Calculated properties

Within PBE+D3(BJ), wurtzite GaN (P63mc) is found to have a one-third of the trace of the high-frequency dielectric tensor of 5.980 and a long-wavelength index of refraction (isotropic average) of 2.445. In experiments on it, the electronic permittivity is 5.2 and the refractive index is 2.33 (hexagonal, at 1240 nm, at 1 eV).
Within LDA, MnSe (I-4m2) (+2% biaxial strain in the (110) plane) is found to have a strain along the (110) plane normal of -3.111 %.